formula & symmetry & system & experiment & method & result \\
\hline
tetragonal Ga$_{2}$CN & P$\bar{4}$m2 & - & - & r2SCAN & spin polarisation of the current, negative for the minority spin 0.00 %; lowest plasma frequency of any direction 1.92 eV; highest plasma frequency of any direction 5.71 eV; resistivity times mean free path 15.2 10⁻¹⁶ Ω m²; resistivity times mean free path, along the best axis 10.9 10⁻¹⁶ Ω m²; resistivity times mean free path, along the worst axis 68.8 10⁻¹⁶ Ω m² \\
cubic Cr$_{4}$NiTe$_{4}$ & P$\bar{4}$3m & - & - & PBEsol & phonon-limited resistivity at 300 K along the best direction 35.14 μΩ cm; mean spin polarisation of a current that phonons alone scatter 34 %; size of the mean spin polarisation of a current that phonons alone scatter 34 %; largest spin polarisation along any direction of a current that phonons alone scatter 34 % \\
hexagonal GaMgY & P6$_{3}$/mmc & - & - & Meep, on r2SCAN & wire-grid extinction ratio at 365 nm 33.3 dB; wire-grid transmittance at 365 nm 65 % \\
hexagonal Cu$_{3}$Mg$_{2}$Li & P6$_{3}$/mmc & - & - & r2SCAN & bulk modulus 76 GPa \\
triclinic Ho$_{8}$Na$_{9}$F$_{33}$ & P1 & - & - & r2SCAN & bulk modulus 46 GPa \\
patronite VS$_{4}$ & - & - & - & r2SCAN+rVV10 & shear modulus 11 GPa; Young's modulus 29 GPa \\
SnSi7N10 & P21/m & - & - & r2SCAN & net moment 0.00 μB/atom \\
tetragonal SnSrSe$_{2}$ & P4/mmm & - & - & r2SCAN & volume 29.2 Å³/atom \\
orthorhombic InCuK$_{2}$Sb$_{2}$ & Ibam & - & - & r2SCAN+rVV10 & density 4.73 g/cm³; energy above competing phases 74 meV/atom; cohesive energy 2.74 eV/atom; states at Fermi level 0.18 per eV per atom \\
tetragonal PtOsZr$_{2}$Sb$_{2}$ & P$\bar{4}$m2 & gap: HSE06, wavelength: 365, period: 100, width: 30, height: 150 & - & PBEsol with the gap of HSE06, with independent particles & film's refractive index n at 365 nm 4.76; film's extinction coefficient k at 365 nm 2.81 \\
trigonal Al$_{5}$Ni$_{2}$Te$_{2}$ & P$\bar{3}$m1 & - & - & r2SCAN+rVV10 & density 4.75 g/cm³; energy above competing phases 90 meV/atom; cohesive energy 4.18 eV/atom; states at Fermi level 0.28 per eV per atom \\
(10$\bar{1}$2)-oriented trigonal Rb$_{2}$Mo$_{3}$O$_{12}$Te surface & P31c & - & - & r2SCAN & surface energy 0.39 J/m2 \\
alpha-Zn3P2 & P42/nmc & - & formation enthalpy = -165.3 kJ/mol, or -0.34271 eV/atom (298 K) & HSE06 & energy of formation -0.28 eV/atom \\
orthorhombic GaMnBiO$_{5}$ & Pbam & - & - & r2SCAN+U & largest atomic moment 2.50 μB; lead of parallel spins over the best other order -7 meV per magnetic atom \\
monoclinic MgGa(CN$_{2}$)$_{2}$(OH) & Cc & - & - & r2SCANh & static permittivity 10.4 \\
LaAuPbO & P4/nmm & - & - & optB86b-vdW & volume 26.7 Å³/atom \\